According to DFT (r2SCAN), alpha-cristobalite O2Si has a harmonic average of the effective mass of holes over crystal directions of 1.867 m0.
At the DFT (r2SCAN) level, LaCuHg2 in Cmcm shows an average DOS within approximately ±0.4 eV of the Fermi level of 0.624 states/eV per atom.
At the mBEEF level, Ni2Pt2Ti in P2/m (periodic 1/1 multilayer) shows a net spin moment of 0.39 μB per atom.
At the optB88-vdW level, Sc2SbS in R-3m shows a calculated VBM–CBM gap of 0.00 eV.
At the DFT (r2SCAN) level, Ir6TiZr in Fm-3m (periodic 1/1 multilayer) shows an E_form of -0.79 eV/atom.
According to hybrid DFT (HSE06), Si2Ge2N4SO in Cm (1 + 1 superlattice) has a calculated VBM–CBM gap of 4.80 eV.
At the sX-LDA level, AlSb in P6_3/mmc shows a calculated VBM–CBM gap of 0.00 eV. Experimentally, AlSb (phase not stated) has a band gap of 1.6 eV (indirect, conduction minimum at X).
At the hybrid DFT (HSE06) level, Au2CuLa in Cmcm shows an E_form of -0.53 eV/atom.
According to DFT (r2SCAN), Hf2Sn in I4/mcm has a 589 nm reflectivity of 45.82 %, a real part of the complex refractive index at 589 nm of 3.540, a real part of the complex refractive index at 193 nm of 2.398 and an extinction coefficient k at 193 nm of 2.804.
According to DFT (r2SCAN), Ru2Ta5V5 in Pmmm (periodic 1/1 multilayer) has an atomic volume of 15.2 Å³ per atom.
According to hybrid DFT (HSE06), Ba4ZnCd in P4/nmm (2 + 2 superlattice) (remark: doubtful: it includes the strain energy of another functional's geometry) has an E_form of -0.18 eV/atom.
At the OFR2 level, C6MoSi3VW in P3m1 (periodic 2/2 multilayer) (remark: doubtful: it includes the strain energy of another functional's geometry) shows an E_form of 0.13 eV/atom.
At the DFT (r2SCAN) level, AlTe in Fm-3m shows an average DOS within approximately ±0.4 eV of the Fermi level of 0.407 states/eV per atom.
At the hybrid DFT (HSE06) level, AgAu4Nb in P4/mmm shows a calculated VBM–CBM gap of 0.00 eV.
According to MACE-MPA-0 (machine-learned potential), rock salt InSb has a bulk modulus B_0 of 46 GPa. As measured, InSb (zincblende, F-43m) has a bulk modulus of 48.3 GPa.
At the DFT (r2SCAN) level, As4BaIn4Sr3 in I4mm shows an atomic volume of 31.8 Å³ per atom.
According to hybrid DFT (HSE06), BCuSSe in I2_12_12_1 (periodic 1/1 multilayer) has a threshold energy for strong absorption (10 per micrometer) of 3.901 eV, a 589 nm reflectivity of 21.86 %, a real part of the complex refractive index at 589 nm of 2.757, an extinction coefficient k at 589 nm of 0.000, a real part of the complex refractive index at 193 nm of 2.409 and an extinction coefficient k at 193 nm of 1.796.
According to HSEsol, NbTe2 in P-6m2 has an average DOS within approximately ±0.4 eV of the Fermi level of 0.661 states/eV per atom.
According to hybrid DFT (HSE06), AuB2 in P6/mmm has a calculated VBM–CBM gap of 0.00 eV.
At the SevenNet-0+D3(BJ) (machine-learned potential) level, HNbSSe in P3m1 (periodic 3/3 multilayer) shows an atomic volume of 17.1 Å³ per atom.
At the DFT (r2SCAN) level, Sn2MoWO8 in Pmm2 (2 + 2 superlattice) (remark: doubtful: the cells may be in different spin or electronic states, so their differences needn't come from the stated change) shows a 589 nm reflectivity of 7.213 %, a real part of the complex refractive index at 589 nm of 1.331 and an extinction coefficient k at 589 nm of 0.552.
According to DFT (r2SCAN), Ga4N2PSb in I-4 has an E_form of -0.24 eV/atom.
At the PET-OMAD-S (machine-learned potential) level, BaO2Sr in P-6m2 (periodic 3/3 multilayer) shows an atomic volume of 18.3 Å³ per atom.
According to TASK, Ba2Cd in I4/mmm has an average DOS within approximately ±0.4 eV of the Fermi level of 0.853 states/eV per atom.
According to DFT (PBEsol), CoGe3NiPdPt3Si3 in Pm (periodic 1/1 multilayer) has an average DOS within approximately ±0.4 eV of the Fermi level of 0.191 states/eV per atom.
At the LAK level, HfNbS2Te2 in P3m1 (remark: doubtful: it includes the strain energy of another functional's geometry) shows an E_form of -1.02 eV/atom.
According to DFT (r2SCAN), BiCd2In2SbSe2 in Pm (periodic 1/1 multilayer) has an atomic volume of 33.0 Å³ per atom.
At the PET-OMAD-S (machine-learned potential) level, AlMgY4Zn2 in P4/mmm (periodic 1/1 multilayer) shows a G_VRH of 29.48 GPa, a Young's modulus (Voigt–Reuss–Hill average) of 74.72 GPa, a C11 of 76.11 GPa, a C12 of 41.70 GPa, a C13 of 45.05 GPa and a C33 of 66.68 GPa.
At the DFT (r2SCAN) level, AgAl in P2_1/m shows an average DOS within approximately ±0.4 eV of the Fermi level of 0.223 states/eV per atom.
According to DFT (LDA), CoMnZn2 in P4/mmm (remark: doubtful: it includes the strain energy of another functional's geometry) has an E_form of 0.06 eV/atom.
At the DFT (LDA) level, 1T-SSeV (periodic 1/1 multilayer) shows an average DOS within approximately ±0.4 eV of the Fermi level of 0.672 states/eV per atom.
According to DFT (r2SCAN), Al2GeLaZn in I4mm has an E_form of -0.51 eV/atom.